Calculations on MnLaBaF7 (space group I4mm) with r2SCAN+U yield a calculated lowest direct bandgap of 3.95 eV.
Calculations on ScSbS3 (space group P21/m) with HSE06+D3 yield a magnetic moment per atom of 0.00 μB per atom.
With r2SCAN, we obtain for In3B4 (space group P-1) a magnetic moment per atom of 0.00 μB per atom.
With r2SCAN+rVV10, we obtain for Nb3SbS6 (space group P63/mcm) a formation enthalpy of -1.11 eV per atom.
Calculations on RuGd2O5 (space group Pnma) with HSE06 yield a calculated lowest direct bandgap of 2.06 eV.
Calculations on 8H-SiC with r2SCANh yield a magnetic moment per atom of 0.00 μB per atom.
Calculations on Sc2MoN (space group P4/nmm) with r2SCAN yield a volume per atom of 15.2 A^3/atom.
Calculations on HPC-Bi2O3 with r2SCAN yield a formation enthalpy of -1.23 eV per atom. When Bi2O3 (monoclinic, P21/c) is measured, the formation enthalpy is -574 kJ/mol (298 K).
Calculations on MnCoNaRbSe3 (space group C2/m) with HSE06 yield a formation enthalpy of -1.07 eV per atom.
With r2SCAN, we obtain for Ta4B3 (space group Cmcm) a magnetic moment per atom of 0.00 μB per atom.
With r2SCAN, we obtain for the (110) facet of ordered Rb0.25K0.5Li0.25Ge0.5Si0.5 (space group Pmmn) (remark: may be polar) an E_surf of 0.32 J m-2.
Calculations on ScHf5Nb2Mn11 (space group Pm) with r2SCAN (remark: the magnetic order is undecided) yield a magnetic moment per atom of 0.11 μB per atom.
With r2SCAN, we obtain for the (101) surface of Y3Rh2Sb3 (space group P21/m) an E_surf of 0.90 J m-2.
With r2SCAN+DMFT at 600 K with a fixed double counting, paramagnetic, we obtain for orthorhombic NiSe2 (double counting: fixed, bands: r2scan, kelvin: 600) a charge gap of the paramagnetic DMFT solution of 0.0 eV, a largest PM-state long-lived site magnetic moment along one axis calculated with DMFT of 0.40 Bohr magnetons and a largest unscreened (instantaneous) local moment along one axis within DMFT of 1.11 Bohr magnetons.
With r2SCAN, we obtain for Ta2Zr3Nd (space group P4/nmm) a formation enthalpy of 0.10 eV per atom.
Calculations on Co6Ta6Si (space group P63/mmc) with r2SCAN yield a B_0 of 254 GPa.